Mn1 O5 V4 (C2/m)
functional: r2SCAN
magnetization M: 0.00 Bohr magnetons per atom

zinc tungstate (ZnWO4) (P3_121)
functional: r2SCAN
magnetization M: 0.00 Bohr magnetons per atom

cesium metaphosphate (CsPO3) (C222_1)
functional: r2SCAN
magnetization M: 0.00 Bohr magnetons per atom

Mn2 Os1 Si1 (F-43m)
functional: r2SCAN
magnetization M: 0.50 Bohr magnetons per atom

Co2 Ni4 Sn3 Ti3 (P-3m1)
functional: r2SCAN
magnetization M: 0.00 Bohr magnetons per atom

Ni2 Re2 Ta2 W3 (I4/mmm)
functional: r2SCAN
magnetization M: 0.00 Bohr magnetons per atom

Au1 Cs1 Se1 (Cmcm)
functional: HSE06
magnetization M: 0.00 Bohr magnetons per atom

Al1 Eu2 F7 (P-1)
functional: PBE
magnetization M: 1.40 Bohr magnetons per atom